formula & space group & theory & E − E(R-3m) [meV/atom] \\
\hline
trigonal RhAgS2 & P3m1, No. 156 & RPA@r2SCAN & 55.74 \\
orthorhombic HfMgN2 & Pnma, No. 62 & optB88-vdW & 55.75 \\